Simulation summary

## Ba2CrPaS6 (P21/c)
r²SCAN results
maximum spin moment within an atomic sphere: 2.68 μ_B
average spin splitting in the highest 1 eV of occupied states: 0.017 eV
splitting between spin-up and spin-down bands averaged over the bottom 1 eV of empty states: 0.008 eV
energy by which the best altermagnetic configuration is favored over the best non-altermagnetic one: -0.4 meV per magnetic atom

## KTl4Np3O12 (I4/mmm)
r2SCAN+U results
maximum spin moment within an atomic sphere: 0.89 μ_B
average spin splitting in the highest 1 eV of occupied states: 0.024 eV
splitting between spin-up and spin-down bands averaged over the bottom 1 eV of empty states: 0.018 eV
energy by which the best altermagnetic configuration is favored over the best non-altermagnetic one: 0.0 meV per magnetic atom